Computed values

Calculations on In3Mo4N8 (Pmma) with r²SCAN yield a ΔH_f of -0.25 eV per atom. Calculations on Ca3Co3Fe2O12 (I4_1/acd) with r2SCAN+U yield a V/N of 11.4 A^3/atom. Calculations on Ba2AgC (R-3m) with r²SCAN yield a mass density of 4.17 g/cc, a decomposition energy (negative if stable) of 98 meV atom⁻¹, a cohesive energy of 3.73 eV per atom and an electronic density of states at the Fermi level N(E_F) of 0.56 per eV per atom. With derived from r2SCAN and from the RPA on formation and cohesion (on r2SCAN's orbitals), we obtain for CuBe2GaS4 (I-4) an absolute difference between the RPA and DFT formation energies of 0.08 eV per atom. Calculations on Mn6C2N (I41/amd) with r2SCAN+rVV10 yield a mass density of 6.33 g/cc, a decomposition energy (negative if stable) of 79 meV atom⁻¹, a cohesive energy of 4.73 eV per atom and an electronic density of states at the Fermi level N(E_F) of 0.32 per eV per atom. With r²SCAN, we obtain for Li5BO4 (Pbca) a bulk modulus B of 98 GPa. Calculations on Hf2Ga2N (P4/nmm) with r²SCAN yield a V/N of 18.1 A^3/atom. Calculations on LiSbSe2 (Cm) with AFQMC on cohesion (against r2SCAN) yield a cohesive energy correction ΔE_coh from AFQMC of 0.06 eV per atom. Calculations on SiB2O5 (C222_1) with r2SCAN+rVV10 yield a rigidity modulus of 24 GPa and a modulus of elasticity in tension of 55 GPa. Calculations on (C6H16O3N2)Cl2·H2O (P1) with r2SCAN+rVV10 yield a ΔH_f of -0.58 eV per atom. With r²SCAN, we obtain for RbSmGaH7 (P21/c) a V/N of 13.2 A^3/atom. Calculations on NaBaTaVO6 (P4/nmm) with r²SCAN yield a magnetic moment of 0.00 μB per atom. Calculations on Ta4MoC4 (P4/nmm) with r²SCAN yield a ΔH_f of -0.63 eV per atom. Calculations on the (100) surface of CaSnO3 (Pnma) with r²SCAN yield a specific surface energy of 1.49 J/m². With r²SCAN, we obtain for Zr3Ti2Mn3 (R3m) a mass density of 6.20 g/cc, a decomposition energy (negative if stable) of 27 meV atom⁻¹, a cohesive energy of 4.58 eV per atom and an electronic density of states at the Fermi level N(E_F) of 0.85 per eV per atom. Calculations on Sr3Co2O5(OH)2·2H2O (C2) with r2SCAN+U+rVV10 yield a V/N of 10.6 A^3/atom. With PET-MAD, harmonic, on a structure that the potential relaxed and DFT didn't, we obtain for IrP2O5 (C2/m) a MLIP-predicted lowest ω_opt(Γ) (< 0 if imaginary) of -68 cm-1, a maximum phonon frequency at Γ from a machine-learned interatomic potential (no NAC) of 1138 cm-1, a phonon ω_min over cell-doubling q (ML potential, < 0 if imaginary) of -63 cm-1, a MLIP minimum phonon frequency ω_min (negative if imaginary, otherwise 0) of -68 cm-1 and a maximum phonon frequency (machine-learning potential) of 1162 cm-1. Calculations on cristobalite-type phosphorus oxynitride (I2_12_12_1) with r²SCAN yield a magnetic moment of 0.00 μB per atom. With r²SCAN, we obtain for a (3 3 1)-oriented surface of ScAuSi (F-43m) (remark: may be polar) a specific surface energy of 1.55 J/m². With r²SCAN, we obtain for Al3NbO6 (P6_3/mmc) a V/N of 9.9 A^3/atom. Calculations on a (1 0 0)-oriented surface of double perovskite Cs2BiCuCl6 with r²SCAN yield a specific surface energy of 0.21 J/m². Calculations on Ag3SbO3 (P-31m) with r2SCAN+rVV10 yield a mass density of 7.79 g/cc, a decomposition energy (negative if stable) of 19 meV atom⁻¹, a cohesive energy of 3.81 eV per atom and an electronic density of states at the Fermi level N(E_F) of 0.08 per eV per atom. Calculations on a (0 2 5)-oriented surface of Zr5N6 (Cmcm) with r²SCAN yield a specific surface energy of 1.77 J/m². Calculations on SnGe5Si (C2) with r²SCAN yield a magnetic moment of 0.00 μB per atom.